intermetallic Zr<sub>2</sub>RuGa<sub>8</sub> (P4/mmm) / r²SCAN / states at the Fermi level per eV per atom of its element (Zr 4d): 0.56 / states at the Fermi level per eV per atom of its element (Ru 4d): 0.51 / states at the Fermi level per eV per atom of its element (Ga 4s): 0.089 / states at the Fermi level per eV per atom of its element (Ga 4p): 0.22
PtCuGa2 (P-1) / r²SCAN / electrons per atom (filled shells, Pt 5d): 9.0 / band centre from the Fermi level (filled shells, Pt 5d): -3.88 eV / electrons per atom (filled shells, Cu 3d): 9.7 / band centre from the Fermi level (filled shells, Cu 3d): -3.31 eV / electrons per atom (filled shells, Ga 4s): 1.2 / band centre from the Fermi level (filled shells, Ga 4s): -7.00 eV
dicalcium plumbide (Ca<sub>2</sub>Pb) (Pnma) / r²SCAN / elastic constant (C11): 36.2 GPa / elastic constant (C12): 23.1 GPa / elastic constant (C13): 16.2 GPa / elastic constant (C22): 62.0 GPa / elastic constant (C23): 28.1 GPa / elastic constant (C33): 60.7 GPa
La<sub>3</sub>(SeO<sub>3</sub>)<sub>4</sub>F (P6<sub>3</sub>mc) / HSE / calculated band gap: 5.66 eV